First-principles data

With PET-OMAD-S (machine-learned potential), we obtain for Zn2Bi2O7 [C2/m] a lowest Γ-point phonon frequency excluding acoustic modes (imaginary reported as negative) of -120.0 cm⁻¹.
With r²SCAN, we obtain for RbUO3Cl [P2_1/m] (+3% uniaxial strain along [100]) a lowest Γ-point phonon frequency excluding acoustic modes (imaginary reported as negative) of 38.77 cm⁻¹, a direction-averaged optical dielectric constant of 3.285 and a static refractive index n(0) averaged over directions of 1.813.